We ran r²SCAN on rhombohedral Ni2InSbO6 in R3 and found that its energy of formation is -1.50 eV/atom. When Hf3ZrO8 in P-1 is calculated with evGW0, the calculated band gap is 6.21 eV. When rhombohedral Mn3Pd5Sn2 in R-3m is calculated with r²SCAN+rVV10, the largest atomic moment is 4.23 μB, the magnetisation is 0.63 T, the size of the spin polarisation at Fermi level is 6 % and the lead of parallel spins over the best other order is -13 meV per magnetic atom. We ran r²SCAN on rhombohedral Ag3BiTe3 in R-3 and found that its net moment is 0.00 μB/atom. We ran HSE06, as a correction to r²SCAN+rVV10 on the (10-14) surface of dolomite-type MgCd(CO3)2 in R-3 and found that its ionisation energy by HSE06 is 8.10 eV and its electron affinity by HSE06 is 2.31 eV. We ran r²SCAN on Rb2SrBr4 in Cmce and found that its density is 3.24 g/cm³, its energy above competing phases is 40 meV/atom and its cohesive energy is 3.38 eV/atom. When the (011) surface plane of orthorhombic VAs (vanadium arsenide) in Cmcm (slab: large) is calculated with RPBE, the adsorption energy of O by RPBE is -1.43 eV. We ran r²SCAN+rVV10 on Cs4Mg3Cl10 in Cmce and found that its bulk modulus is 22 GPa. When orthorhombic BaPdAs2 in Cmcm is calculated with r²SCAN, the energy of formation is -0.93 eV/atom. When trigonal Ca2Ga2Se2S3 in P-3m1 is calculated with vdW-DF-cx, the density is 3.65 g/cm³ and the energy above competing phases is 34 meV/atom. We ran r²SCAN on OsTe2 in Pa-3 and found that its bulk modulus is 140 GPa. When rhombohedral Cr3N2(11-26) in R-3c is calculated with r²SCAN, the surface energy is 1.64 J/m2. We ran GW (G0W0@r²SCAN) on SiS2 in P63mc and found that its calculated band gap is 2.52 eV. When monoclinic CuHg12Cd11O24(11-1) in C2/m is calculated with r²SCAN (remark: may be polar), the surface energy is 0.67 J/m2. We ran derived from HSE06, and from the study of self-trapping (r²SCAN, with the carrier's self-interaction removed), with any spin-orbit correction on Bi2CdTiO6 in R3 and found that its calculated band gap, with any spin-orbit shift, less the depth of the self-trapped electron's level is 2.25 eV. We ran r²SCAN on cubic ScRu2Si in Fm-3m and found that its density is 8.13 g/cm³, its cohesive energy is 6.03 eV/atom and its states at Fermi level is 0.854 per eV per atom. We ran r²SCAN on W2AlB2 in P4/mbm and found that its shear modulus is 174 GPa and its Young's modulus is 439 GPa. When hexagonal TbMgGa(11-21) in P-62m is calculated with the study of a molecule's splitting in DFT (r²SCAN, on a path from the gas that only a learned potential relaxed) (remark: on the TbGa side of (11−21)), the barrier to splitting gaseous H2 in r2SCAN is 0 eV. We ran r²SCAN on a neutral U monovacancy in tetragonal Tm3UPt12 in P4/mmm (remark: 4f moments left out) and found that its change of the net moment by a vacancy is -2.99 μB. When low-temperature monoclinic barium bismuthate in P21/c is calculated with HSE, the calculated band gap is 0.95 eV. We ran r²SCAN on triclinic Ti7Nb8AgC16 in P-1 and found that its bulk modulus is 272 GPa. We ran r²SCAN+rVV10 on Mg3MoO6 in R3 and found that its energy of formation is -2.71 eV/atom. We ran r²SCAN+rVV10 on KNdTe4 in P4/nbm (remark: 4f moments left out) and found that its net moment is 0.00 μB/atom. We ran HSEsol on tetragonal Tl24PbHg7Br40 in I-4m2 and found that its volume is 31.9 Å³/atom. We ran HSEsol on monoclinic Ag8In8AsTe15 in C2 and found that its energy of formation is -0.33 eV/atom. When tetragonal CdSnSb2 in I-42d is calculated with HSE06+D3, the calculated band gap is 0.41 eV. We ran r²SCAN on cubic CeN (cerium nitride) in Fm-3m (remark: the magnetic order is undecided) and found that its largest atomic moment is 0.60 μB, its magnetisation is 0.25 T, its size of the spin polarisation at Fermi level is 66 % and its lead of parallel spins over the best other order is 2.7 meV per magnetic atom. We ran HSE on Sr2Ti6O11N2 in Cm and found that its calculated band gap is 3.09 eV. When Cs2Pd3Te4 in Fmmm is calculated with r²SCAN+rVV10, the net moment is 0.00 μB/atom. When orthorhombic LiBa3Mg in Cmcm is calculated with GGA-PBEsol, the density is 3.36 g/cm³, the energy above competing phases is 32 meV/atom and the states at Fermi level is 1.54 per eV per atom. We ran r²SCAN on the (102) surface of MgNiIn4 in I4/mcm (no spin) and found that its surface energy is 0.63 J/m2. We ran r²SCAN, without spin-orbit coupling, over all directions on monoclinic Ag2InGaTe2Se2 in C2 and found that its mean electron mass is 0.09 m_e.